Computed values

| compound | functional | minimum adsorbate–surface Al–Cu distance [Å] | shortest Al(adsorbate)–Al(surface) bond length [Å] | minimum adsorbate–surface H–Al distance [Å] | minimum adsorbate–surface I–Al distance [Å] | minimum adsorbate–surface I–Cu distance [Å] | intra-adsorbate Al–C bond length [Å] |
|---|---|---|---|---|---|---|---|
| AlH(CH3)I* on Al/Cu-terminated θ-CuAl2(101) | rev-vdW-DF2 | 2.37 | 2.78 | 1.82 | 2.75 | 3.04 | 1.96 |